Calculated properties

HSE gives Ag substituting for Au in CaLaAuZn in F-43m (1 in 8) a substitution energy E_sub of 0.96 eV.
LAK predicts that a B atom occupying a C lattice site (B_C) in BeCN₂ in I4̄m2, #119 (1 of 9 replaced) (remark: doubtful: it includes the strain energy of another functional's geometry) has a substitution energy E_sub of 0.88 eV.
GGA-PBEsol predicts that Cd substituting for Ga in Ca2AuGa in Fm-3m (1 in 8) has a substitution energy E_sub of 0.19 eV.
r2SCAN+SOC predicts that a Mo atom occupying a Hf lattice site (Mo_Hf) in ordered Hf₀.₅Zr₁.₅N in Cmmm, #65 (1 of 4 replaced) has a substitution energy E_sub of 1.55 eV.
DFT-LDA predicts that a Li atom occupying a Fe lattice site (Li_Fe) in NaFeH₃ in P6₃/mmc, #194 (1 of 6 replaced) (remark: doubtful: it includes the strain energy of another functional's geometry) has a substitution energy E_sub of -1.39 eV.
r²SCAN gives a Pd atom occupying a Ni lattice site (Pd_Ni) (4-fold site) in Ca₂RhNi₃Sb₄ in C222, #21 (1 of 9 replaced) a substitution energy E_sub of -0.83 eV.
r2SCAN+D3(BJ)-ATM+SOC gives a Ge atom occupying an As lattice site (Ge_As) (next to 4 Ga) in ordered In₀.₃₇₅Ga₀.₆₂₅As in Fmm2, #42 (1 of 16 replaced) (remark: doubtful: it includes the strain energy of another functional's geometry) a substitution energy E_sub of 1.33 eV.
DFT-LDA predicts that a substitutional Au dopant (Au_Si) in 2H-elemental silicon (1 of 48 replaced) (remark: doubtful: it includes the strain energy of another functional's geometry) has a substitution energy E_sub of 1.25 eV.
PET-OMat-S (machine-learned potential) predicts that B substituting for C (next to 3 V and 3 Zr) in Zr3VIn2C2 in P3m1 (1 in 8) has a substitution energy E_sub of 0.61 eV.
r²SCAN gives an Au atom occupying a Hg lattice site (Au_Hg) in Li₂HgSnTe₄ in I4̄2m, #121 (1 of 4 replaced) a substitution energy E_sub of 0.98 eV.
MACE-MPA-0 (machine-learned potential) gives a Rh atom occupying a Ga lattice site (Rh_Ga) in hexagonal YGaO₃ in P6₃cm, #185 (1 of 6 replaced) a substitution energy E_sub of 4.20 eV.
r2SCAN+SOC gives a Sc atom occupying a Zr lattice site (Sc_Zr) in ZrZn₃ in P6₃/mmc, #194 (1 of 6 replaced) a substitution energy E_sub of -0.09 eV.
GGA-PBEsol gives a S atom occupying an O lattice site (S_O) in CsRb₂IrO₄ in I4̄m2, #119 (1 of 16 replaced) a substitution energy E_sub of 1.96 eV.
GGA-PBEsol predicts that a Sn atom occupying a Sb lattice site (Sn_Sb) (site 7 of 8) in ordered In₀.₇₅Al₀.₂₅Sb in Cm, #8 (1 of 16 replaced) has a substitution energy E_sub of 0.68 eV.
rev-vdW-DF2 predicts that a Zr atom occupying a Hf lattice site (Zr_Hf) (site 1 of 2) in Hf₄C₂SbAs in P6̄m2, #187 (1 of 16 replaced) (remark: doubtful: it includes the strain energy of another functional's geometry) has a substitution energy E_sub of -0.04 eV.
HSE predicts that a Sc atom occupying a Zr lattice site (Sc_Zr) in Zr₂AgS₄ in I4₁/amd, #141 (1 of 8 replaced) has a substitution energy E_sub of -1.11 eV.
OFR2 gives La substituting for Ba (12-fold site) in Ba8Sr6Ir in R-3 (1 in 16) (remark: doubtful: it includes the strain energy of another functional's geometry) a substitution energy E_sub of 0.87 eV.
mBEEF predicts that a P atom occupying a Li lattice site (P_Li) in LiLa₂FeO₆ in R3̄, #148 (1 of 4 replaced) (remark: not the ground state; doubtful: it includes the strain energy of another functional's geometry) has a substitution energy E_sub of -2.80 eV.
GGA-PBEsol gives Ce substituting for La in BaLa2ZnS5 in I4/mcm (1 in 8) a substitution energy E_sub of 0.73 eV.
PET-OMAD-S (machine-learned potential) predicts that a B atom occupying a C lattice site (B_C) (site 5 of 6) in Ta₂TiSi₃C₆ in P3m1, #156 (1 of 18 replaced) has a substitution energy E_sub of 1.41 eV.
r2SCAN+SOC gives an In atom occupying a Sb lattice site (In_Sb) in famatinite (Cu₃SbS₄) (1 of 4 replaced) (remark: doubtful: it includes the strain energy of another functional's geometry) a substitution energy E_sub of -1.38 eV.
GGA-PBEsol gives an As atom occupying a Te lattice site (As_Te) in Y₄GeBi₂Te in P2/m, #10 (1 of 4 replaced) a substitution energy E_sub of 0.07 eV.
MACE-MPA-0 (machine-learned potential) predicts that a Cu atom occupying a Rh lattice site (Cu_Rh) in L12 TiRh₃ (1 of 24 replaced) has a substitution energy E_sub of 0.30 eV.
r2SCAN+rVV10 gives a Cu atom occupying a Si lattice site (Cu_Si) in α-diplatinum silicide (1 of 8 replaced) (remark: doubtful: the cell's symmetry or starting geometry may have kept it from a lower structure) a substitution energy E_sub of 1.53 eV.
r²SCAN gives a substitutional Sb dopant (Sb_Pt) in fcc platinum (1 of 27 replaced) (remark: doubtful) a substitution energy E_sub of -0.70 eV.
GAM gives a Re atom occupying an Al lattice site (Re_Al) in chalcopyrite copper aluminium ditelluride (1 of 8 replaced) a substitution energy E_sub of 2.92 eV.
HSE gives a F atom occupying an O lattice site (F_O) (site 2 of 3) in Y₄S₃O₄ in Amm2, #38 (1 of 12 replaced) (remark: doubtful: it includes the strain energy of another functional's geometry) a substitution energy E_sub of 0.47 eV.
r²SCAN predicts that a Ga atom occupying a Sb lattice site (Ga_Sb) in Hf₄SbAs₂P in P6̄m2, #187 (1 of 4 replaced) (remark: doubtful) has a substitution energy E_sub of 0.82 eV.
GGA-PBEsol predicts that a Ga atom occupying an Al lattice site (Ga_Al) (site 3 of 4) in TiNi₂Al₅ in P2/m, #10 (1 of 20 replaced) has a substitution energy E_sub of 0.08 eV.
GGA-PBEsol gives Mn substituting for Al in TaCo2Al in Fm-3m (1 in 8) a substitution energy E_sub of 1.41 eV.
r2SCAN+D3(BJ) gives a Ti atom occupying a Hf lattice site (Ti_Hf) in hafnium trisulphide in P2₁/m, #11 (1 of 8 replaced) a substitution energy E_sub of 1.05 eV.
r²SCAN gives a Bi atom occupying a Se lattice site (Bi_Se) in 1T-stannic selenide (1 of 18 replaced) (remark: doubtful: it includes the strain energy of another functional's geometry) a substitution energy E_sub of 1.88 eV.